formula & symmetry & theory & free-carrier plasma frequency [eV] & rms band velocity at the Fermi level [×10⁵ m/s] & ρ·λ [×10⁻¹⁶ Ω m²] & smallest intraband plasma frequency [eV] & maximum plasma frequency [eV] & resistivity × MFP along the best axis [×10⁻¹⁶ Ω m²] \\
\hline
Cu2 Ga9 Sc3 & Immm, orthorhombic & r²SCAN & 3.76 & 4.82 & 18.3 & 3.23 & 4.05 & 16.4 \\